First-principles data

Li2TaNbO6 (R3), W at the Nb position, 1 out of 4 by PBEsol (remark: doubtful) -> substitution energy 2.75 eV
TiMo3Se3Te5 (P3m1), Br at the Se position (site 3 of 3), 1 out of 9 by rev-vdW-DF2 -> substitution energy 0.51 eV